## Co2IrAl3 (P4/mmm)
DFT-PBEsol results
remark: without LO-TO splitting
ω_max(Γ): 422 cm^-1

## Sn2Cs2Cl5I (Amm2), biaxially strained by -2% in the (001) plane
DFT-PBEsol results
remark: without LO-TO splitting
ω_max(Γ): 225 cm^-1

## AlGa3As2Sb2 (Cmm2)
PET-OMAD-S (machine-learned potential) results
remark: without LO-TO splitting
ω_max(Γ): 326 cm^-1

## TiNb2TaC4 (P3m1)
PET-OMat-S (machine-learned potential) results
remark: without LO-TO splitting
ω_max(Γ): 616 cm^-1